Mo2O5F2 (Cm)
functional: HSE06
calculated band gap: 1.65 eV

C4LaY2 (C2/m, No. 12), (001)-oriented surface
functional: r2SCAN+rVV10
vacuum work function: 3.76 eV

Br3Cd2Cl3K2Te4W2 (P3, No. 143)
functional: r2SCAN+rVV10
ΔEf: -0.98 eV per atom

Al2GeO13SiSnTi2 (P3, No. 143), (2-1-11)-oriented surface
functional: r²SCAN
surface formation energy: 1.46 J m-2

Mn2O21Pb7Si6 (R-3, No. 148)
functional: HSE06
calculated Eg^dir: 3.87 eV

BiCa4Sb3 (Pm-3m, No. 221)
functional: r²SCAN
transparency bandwidth above the lowest plasmon energy: 0.00 eV
energy width of the hyperbolic regime: 0.00 eV
C* (CIE L*C*h): 40
L*: 58
a*: 37
b* (yellowness/blueness): 15

SiB2O5 (P212121)
functional: HSE06
calculated Eg^dir: 8.36 eV

BeGeP2Se2Zn2 (P-4m2, No. 115)
functional: r²SCAN
ΔEf: -0.56 eV per atom